Simulation summary

Within LAK on r²SCAN geometries, an In atom (bonded to 6 O; 3.74 Å from the defect) at an O vacancy (charge +2; the missing O was bonded to 3 In and 1 Zn; nearest metals In at 2.1 Å, Zn at 2.1 Å, In at 2.3 Å, In at 2.7 Å and In at 3.3 Å) in amorphous phase of In-Ga-Zn-O with 2:1:2 cation stoichiometry (remark: such values missed their lab check, which had only other elements; a learned potential made the glass) is found to have a ¹¹⁵In nuclear quadrupole coupling constant (C_Q) of 177 MHz.
EtSH adsorbed on bare monoclinic HfO2(-111) (coverage 0.76 per nm², intact) was studied in RPA+rSE@PBEsol//r²SCAN+rVV10 (remark: not checked against measurements; at best metastable, as a reacted form is lower in r2SCAN+rVV10), where its adsorbate binding energy E$_{b}$ (more negative = stronger binding) equals -1.19 eV.
the gas-phase reaction SiHCl3 + HF → SiFCl3 + H2 was studied in PBE0-D3(BJ), where its modulus of the imaginary harmonic frequency of the transition structure equals 1107 cm⁻¹, its d(F-H) of the breaking bond in the transition state equals 1.189 Å, its d(Si-H) of the breaking bond in the transition state equals 1.662 Å, its forming H-H bond length in the transition state equals 0.988 Å and its r‡(Si···F), forming equals 1.889 Å.
The H interstitial (H$_{i}$) in hexagonal ZrB$_{2}$ (space group P6/mmm, No. 191) (lowest-energy site, H coordinated by 1 B) was studied in r²SCAN, where its shortest H-B interatomic distance equals 1.36 Å and its separation of the hydrogen atom from the closest ideal H-neighboring boron lattice site equals 1.32 Å.
The O vacancy (VO) in monoclinic ordered Hf$_{0.5}$Zr$_{0.5}$O$_{2}$ (space group Pc, No. 7) (polar orthorhombic phase, Hf and Zr in alternate (001) planes, charge 0, on the O site with 2 Hf at 2.12 to 2.24 Å and 2 Zr at 2.15 to 2.26 Å, atom: Zr with 6 O at 2.05 to 2.24 Å, 2.1 Å from the defect) was studied in PBEsol ΔSCF on r²SCAN geometries (remark: such values missed their lab check, which had only other elements), where its Zr 3d core-electron binding energy shift (ΔCEBE) relative to the pristine lattice equals -0.96 eV.
Within HSE, a La substitutional on Cd (LaCd) in hexagonal CdSe (remark: a further charge may be stable; this method missed its lab check) is found to have a q$_{max}$ (stable charge states) of 1 e and a q$_{min}$ (lowest stable charge state) of 0.00 e.
An O atom (neighbours Ga at 1.84 Å (which has 4 O), Ga at 1.87 Å (4 O), Ga at 2.04 Å (5 O); H at 2.11 Å; 2.11 Å from the defect) at interstitial H (charge -1; as H on metal; nearest metals In at 1.7 Å, Ga at 1.9 Å, Zn at 2.9 Å, Ga at 3.0 Å and Ga at 3.2 Å) in amorphous phase of In-Ga-Zn-O with 3:1:2 cation stoichiometry was studied in LAK on r²SCAN geometries (remark: such values missed their lab check; a learned potential made the glass; usually not the lowest form at this charge), where its oxygen-17 quadrupolar coupling C_Q equals 5.90 MHz and its quadrupolar asymmetry equals 0.28.
Within HSE06-D3(BJ)//r²SCAN+rVV10, the etch step (*Si)2(*SiH)GeH + H(g) → (*Si)(*SiH)GeH2 + *Si• (H• breaking the Ge-Si back bond, from the Ge side) on 2×1-reconstructed Si$_{0.5}$Ge$_{0.5}$(100) surface, one H per dimer atom (starting geometry around one Ge atom: Ge-H bond of 1.54 Å, Ge-Si bonds of 2.40, 2.41 and 2.44 Å, in a cell of 1.22 nm²) (remark: not checked against measurements; one random arrangement of the alloy) is found to have a reaction energy with the separated reactants as the zero of energy of -0.82 eV.
Within CCSD(T)//ωB97X-D3(BJ), dissociative electron attachment to gas-phase SnCl$_{2}$(NH$_{2}$) producing SnCl$_{2}$⁻ and NH$_{2}$ (remark: not checked against measurements) is found to have an E$_{th}$ (thermochemical, 0 K) of -0.34 eV.
Within PBEsol ΔSCF on HSE06 geometries, an O atom (bonded to 4 Hf at 2.13 to 2.26 Å; 3.3 Å from the defect's centre; 5.1 Å into the monoclinic HfO2 from the interface) at interstitial H (charge +1; 4.8 Å into the monoclinic HfO2 from the interface) in a stack of monoclinic HfO2(001) on amorphous SiO2 (remark: atoms' shifts narrowly missed their lab check; one small model of the interface) is found to have a XPS binding-energy shift of O 1s from the same atom's defect-free value of 0.16 eV, an O 1s ΔBE, initial-state part (with defect minus without, same atom) of 0.19 eV and a final-state (screening) contribution to the O 1s binding energy shift relative to the same atom in the defect-free structure of -0.03 eV.
Zn on Si's site in Si2N2O (space group Cmc21) (charge -1, spin 1/2, about C1 symmetry, nucleus: Zn with 1 O at 1.85 Å and 3 N at 1.91 to 2.03 Å, part of the defect, 2.03 Å from the atom with the most spin) was studied in DD-PBE0 on HSE06 geometries (remark: the isotropic part lacks core polarization), where its isotropic hyperfine coupling constant of ⁶⁷Zn equals -14.8 MHz and its axial component (A∥ − A$_{iso}$)/2 of the ⁶⁷Zn hyperfine tensor equals -2.55 MHz.
the Σ9 symmetric tilt CSL boundary in fcc Ag with boundary plane (114) and misorientation axis [1$\bar{1}$0] was studied in r²SCAN (remark: this method missed its lab check; a lower structure may exist; may depend on the cell's size), where its grain boundary energy (γ$_{gb}$) equals 0.35 J m-2 and its excess volume divided by interface area, δV equals 0.13 Å.
Within PBEsol on rescaled r²SCAN geometries (VASP), C on Al's site at the intrinsic stacking fault on (111) in AlSb (space group F-43m) (charge +1, relative to its site in the bulk on the polar fault's lower-energy side) (remark: not checked against measurements; uncertain by about 0.005 eV from the potential step across the fault) is found to have a segregation energy in a hexagonally stacked layer 0.5 Å from the fault centre towards the cation face of 0.007 eV, a relative defect energy ΔE at a hexagonal (h) site 3.1 Å from the fault mid-plane towards the anion-polar face of 0.043 eV and a segregation energy in a cubic-stacked layer 4.0 Å from the fault centre towards the cation face of -0.018 eV.
a bilayer of α-In2Se3-type Ga2S3 (fourfold side down) in AbBcA CaAbC stacking (sites lettered from the bottom, anions in capitals) was studied in r²SCAN+rVV10 (remark: not checked against measurements), where its calculated band gap equals 0.60 eV.
Within HSE06 on r²SCAN geometries, an O atom (neighbours Ga at 1.96 Å (which has 4 O), Ga at 2.00 Å (5 O), Zn at 2.01 Å (4 O), In at 2.31 Å (6 O); 2.58 Å from the defect) at interstitial H (charge 0; as H on metal; nearest metals Zn at 1.9 Å, Zn at 1.9 Å, In at 2.8 Å, In at 3.0 Å and Ga at 3.2 Å) in amorphous In-Ga-Zn oxide (In:Ga:Zn = 2:3:1) (remark: a learned potential made the glass; this form is never the stable one in HSE06) is found to have a ¹⁷O Fermi contact term of -26.7 MHz, a ¹⁷O HFC tensor principal value of least magnitude of -12.4 MHz, an intermediate-magnitude ¹⁷O A-tensor principal component of -12.8 MHz and a ¹⁷O hyperfine coupling A$_{zz}$ (largest-magnitude principal value) of -54.8 MHz.
a free-standing (110) film of 8 cation layers cut from polar orthorhombic (Pca21) ZrO2 (polar axis c, with 2 × (O replaced by 2 F) on each face per 37 Å² cell) was studied in r²SCAN+rVV10 (remark: not checked against measurements), where its average bond length d$_{avg}$ of F at the surface (cation coordination number 1) equals 1.89 Å, its Bader charge averaged over surface F atoms with 1 cation–F bond equals -0.66 e, its ⟨d$_{M}$–F⟩ for surface μ_2-F equals 2.16 Å, its mean Bader charge of 2-coordinate fluorine at the surface equals -0.77 e, its ⟨d$_{M}$–F⟩ for surface μ_3-F equals 2.28 Å and its mean Bader charge of 3-coordinate fluorine at the surface equals -0.78 e.